Calculated properties

According to r²SCAN + SOC, Ba2Cd2O2TeS (P3m1) has a valence-band spin splitting of 0.00 meV and a spin-orbit-induced spin splitting in the conduction band of 0.00 meV.

At the r²SCAN + SOC level, Sr2YbSbBr3 (P4/mmm) shows a band gap Eg including spin-orbit coupling (r2SCAN) of 0.06 eV.

At the r2SCAN level, Ca3Rh2Ag (P4/mmm) shows a second-order elastic constant C11 of 94.8 GPa, a second-order elastic constant C12 of 39.0 GPa, a second-order elastic constant C13 of 46.1 GPa, a second-order elastic constant C33 of 80.9 GPa, a second-order elastic constant C44 of 31.9 GPa and a second-order elastic constant C66 of 25.1 GPa.

According to r²SCAN+U, NaTi2O4 (Pnma) has a wavelength at the reflectance minimum of 630 nm and a R at the reflectance dip of 11 %.

At the r2SCAN level, CaPdAg2 (Cmcm) shows an average volume per atom of 20.5 Å³ per atom.

According to r2SCAN, ZrCu2Al5 (I4/mmm) has a minimum Cu–Al interatomic distance of 2.49 angstrom and a minimum Zr–Al interatomic distance of 2.88 angstrom.

At the HSE06 level, Li5ReN4 (Pmmn) shows a calculated electronic band gap of 4.08 eV.

At the r2SCAN level, TaAgAu (P4/nmm) shows an optical reflectivity R at 450 nm of 58 %, an optical reflectivity R at 550 nm of 60 %, an optical reflectivity R at 633 nm of 62 % and an optical reflectivity R at 650 nm of 63 %.